LiSbO3 (R3c) / r2SCAN / formation energy: -1.8 eV per atom
V3Te (Pm-3n) / r2SCAN / formation energy: -0.2 eV per atom